Computed values

PBEsol ΔSCF on r²SCAN+rVV10 geometries gives a C atom (in C8H20HfN2; bonded to 2 H, N and C; C-N 1.45 Å, C-C 1.53 Å) of the adsorbed product of the step O-Hf(NEt2)3* + H → O-Hf(NEt2)2* + HNEt2 (earlier: Hf(NEt2)4 binds at O-H and loses NEt2 as HNEt2) on OH-terminated α-cristobalite SiO2(101) bearing 4.9 single Si–OH groups per square nanometer (coverage = 0.61/nm2) (remark: not checked against measurements; the product may have lower forms) a core-level C 1s binding-energy shift (relative to C bonded to 2 H, N and C in gaseous Hf(NEt2)4, a mean over 8 such atoms) of 0.35 eV.